Calculated properties

NiCl on the Ni/Si-terminated (111) surface of NiSi at an initial N(CH₃)₂ coverage of 3.5 nm⁻², 1.16 nm² of surface per periodic cell
functional: rev-vdW-DF2
Bader charge on the adsorbate (net): -0.77 e
adsorbate-induced work function change: 0.61 eV
highest adsorbate normal-mode frequency (harmonic approximation): 351 cm^-1

AlCo (Pm-3m), uniaxial tension along [111] superimposed on a constant hydrostatic tensile stress of 2 GPa, other stress components relaxed, stress and strain relative to the hydrostatic state
functional: DFT (r2SCAN)
remark: run without spin, though a magnetic state lies lower at the highest stress
lowest vibrational frequency of a small supercell strained 20% in tension (rigid translations removed, imaginary shown as negative): 2.08 THz

vitreous Al₃O₃N, one Kr atom, at one cell's bottleneck, in a ring of 6 Al, 3 N and 3 O atoms, centred 1.59 Å from the nearest atom of the undisturbed glass, closest contact Kr to Al 2.43 Å
functional: PBE0-D3(BJ) on r2SCAN+rVV10 geometries
remark: not checked against measurements; a learned potential made the glass; bonds of the glass change; one of the path's saddles is unconfirmed, so the barrier may be too low; a lower path may be missing
permeation energy barrier ΔE_perm (top of the easiest pathway through the glass, with the free gas as zero): 6.31 eV
diffusion barrier (highest point on the lowest-barrier path through the glass, relative to the lowest-energy site): 4.84 eV

SiO2 on 4H-SiC(1-100), interstitial C (charge 0; 1.0 Å into the amorphous SiO2 from the interface; nearest its centre are C at 0.0 Å, O at 1.1 Å and C at 1.3 Å) in a stack
functional: PBEsol on HSE06 geometries
remark: atoms' shifts narrowly missed their lab check; one small model of the interface; includes a wider rearrangement of the stack; atoms move off their sites
defect-induced Si 2p core-level binding energy shift (initial-state approximation, single atom at 3.5 Å from the defect centre, higher-valued of 2 groups there): 0.14 eV
initial-state C 1s binding energy shift due to the defect, for a single atom 3.5 Å from the defect centre: -0.08 eV
initial-state O 1s binding energy shift due to the defect, for a single atom 3.6 Å from the defect centre: 0.12 eV

diamond cubic Si (Fd-3m), Se on Si's site next to interstitial H, charge 0, spin 1/2, about C3v symmetry, nucleus: H with 1 Si at 1.53 Å, part of the defect, 5.96 Å from the atom with the most spin
functional: hybrid DFT (HSE06)
remark: the cell is far too small for this state
¹H isotropic hyperfine coupling constant: 8.95 MHz
axial component b of the ¹H hyperfine tensor (with A∥ = a + 2b): 0.08 MHz
integrated spin magnetization in the atom's Voronoi volume: 0.004 electrons
l = 0 projected spin population in the atom's PAW sphere: 0.002 electrons

C (Fd-3m), Mg on C's site next to interstitial C, in its lowest form at each charge
functional: DD-r2SCAN
(-/2-) double acceptor level above the valence band: 4.68 eV
pressure coefficient of the (-1/-2) transition level relative to the valence band maximum: 2 meV/GPa
rate of change with pressure of EC − ET for the (-1/-2) level: 3 meV/GPa

monoclinic HfO₂, La_{Hf}–S_{O}, charge 0, spin 1/2, on the O site with 3 Hf at a mean 2.08 Å, about C1 symmetry, nucleus: S with 2 O at 2.32 to 2.55 Å, 3 Hf at 2.45 to 2.74 Å and 1 La at 2.94 Å, part of the defect and with the most spin
functional: hybrid DFT (HSE06)
remark: this charge is never the stable one; the isotropic part lacks core polarization
isotropic ³³S hyperfine constant: 35.0 MHz
b(³³S) [A∥ = a + 2b]: 58.3 MHz

hydroxylated C-type (bixbyite) In₂O₃(111) with 3.4 bridging OH per square nanometre, etch step *In + *OH + HBr(g) → *In-Br + H2O(g) (HBr turning OH into H2O), computational cell spanning 1.78 nm² in the surface plane
functional: r2SCAN+rVV10
length of the new indium–bromine bond in the reaction product: 2.97 Å